Simulation summary

We ran SOGGA on CaYAu2Sn2 (space group P-3m1) (on the lattice of CaYCu2Sn2) and found that its calculated band gap is 0.00 eV.

When Ta4Ga3Al (space group Pmm2) (+1% uniaxial strain along [001]) is calculated with r²SCAN, the longest distance from Ga to its first shell of neighbours is 2.950 Å and the mean transverse strain is -0.264 %.

When As2GePb (space group I-42d) (at 3 gigapascals) is calculated with PET-OMAD-S (machine-learned potential) (remark: doubtful: it relaxed to a cell whose proportions differ from the given one's by over 8%), the volume is 23.4 Å³ per atom.

When CH3SiNO (space group Pnma) (-1% biaxial strain in the (001) plane) is calculated with RS-DDH, the calculated band gap is 9.27 eV.

When CaCu2Si2 (calcium copper silicide) (space group I4/mmm) (at 16 gigapascals) is calculated with r²SCAN, the density of states within about 0.2 eV of the Fermi level is 0.267 states/eV per atom.

When NaAu3HfTe4 (sodium gold hafnium telluride) (space group P-43m) (+1.2% equibiaxial strain in (001)) is calculated with r²SCANh, the calculated band gap is 1.25 eV.

When Mg2Cu4SiGeS6Se2 (space group Cm) (at 10 GPa) is calculated with HSE, the mean electron mass is 0.35 electron masses.

When intermetallic Pt2Pd5 (space group C2/m) (-2% equibiaxial strain in (001)) is calculated with EAM (force field), the volume is 14.5 Å³ per atom.

In experiments on unstrained Fe3Si (D0_3 (AlFe3 type), Fm-3m), the saturation moment per atom is 1.21 μB (6.5 K). When gupeiite (Fe3Si) (+2.4% strain applied along the [001] axis) is calculated with r²SCAN, the net moment is 1.72 μB per atom.

Measurements on Ni3Sn (Fe3Al type (D0_3), Fm-3m) at ambient pressure find a = 5.98 Å. When high-temperature cubic Ni3Sn (at 8 gigapascals) is calculated with r²SCAN, the lattice constant a is 5.792 Å, the density is 10.07 g/cm³, the mean distance to the nearest neighbour is 2.508 Å, the shortest distance from Ni to its first shell of neighbours is 2.508 Å, the longest distance from Ni to its first shell of neighbours is 2.508 Å and the change in volume is -3.871 %.

We ran r²SCAN+rVV10 on Zr2HfS2Se4 (space group P3m1) (+1.5% biaxial strain in the (0001) plane, other dimensions held) and found that its onset of strong absorption (10 per μm) is 1.740 eV, its reflectance at 589 nm is 40.89 %, its refractive index at 589 nm is 4.006, its extinction coefficient at 589 nm is 1.431, its refractive index at 193 nm is 1.764 and its extinction coefficient at 193 nm is 2.062.

When intermetallic FeCo3Pd3 (space group Cm) is calculated with EAM (force field), the volume is 12.9 Å³ per atom.

We ran MACE-MPA-0+D3(BJ) (machine-learned potential) on 51R-SiC (space group R3m) (+1.2% uniaxial strain along [0001]) and found that its energy relative to the unstrained cell is 2.539 meV/atom and its uniaxial stress, positive in tension is 6.457 GPa.

We ran r²SCAN+D3(BJ) on SnTe2 (tin telluride) (space group P63mc) and found that its density is 6.526 g/cm³, its mean distance to the nearest neighbour is 2.964 Å, its lattice constant a is 4.154 Å, its lattice constant c is 12.74 Å and its mean distance from the Sn site to its 6 nearest neighbours is 2.966 Å.

When F (space group Cmce) (at 8 GPa) is calculated with r²SCAN+D3(BJ), the calculated band gap is 3.59 eV.

We ran GGA-PBEsol on orthorhombic FeS2 and found that its hole mass (harmonic mean over directions) is 0.791 m_e.

We ran r²SCAN on AgScS2 (silver scandium sulfide) (space group P3m1) and found that its calculated smallest direct gap is 2.293 eV.

We ran HSE on intermetallic MgZrPd2 (space group P63/mmc) and found that its elastic constant C33 is 204.2 GPa, its elastic constant C44 is 23.52 GPa, its Poisson's ratio (Hill average) is 0.382, its longitudinal speed of sound in a polycrystal is 4.713 km/s, its transverse speed of sound in a polycrystal is 2.058 km/s and its elastic Debye temperature is 264.8 K.

We ran rev-vdW-DF2 on AlGa3Se3Te (space group P3m1) and found that its volume is 26.4 Å³ per atom.

When GeSiY (space group P6/mmm) is calculated with r²SCAN, the volume is 20.4 Å³ per atom.

When W2AlC (tungsten aluminum carbide) (space group P63/mmc) is calculated with optB86b-vdW (remark: doubtful: it includes the strain energy of another functional's geometry), the energy of formation is -0.01 eV per atom.

When SnPt3Te8 (space group P2/m) (-1.5% biaxial strain in the (010) plane) is calculated with r²SCAN, the longest distance from Sn to its first shell of neighbours is 2.940 Å and the strain normal to the (010) plane is 0.759 %.

When intermetallic FeIr2Zn (space group R-3m) (ferromagnetic alignment) is calculated with HSE, the density of states within about 0.4 eV of the Fermi level is 0.406 states/eV per atom, the spin polarisation near the Fermi level is -36.71 % and the largest spin moment on one atom is 3.425 μB.

In the lab, HgTe (F-43m) shows a formation enthalpy of -7.6 kcal/mol (298 K). We ran RPA@r²SCAN on zinc-blende HgTe (remark: doubtful: it includes the strain energy of another functional's geometry) and found that its energy of formation is -0.14 eV per atom.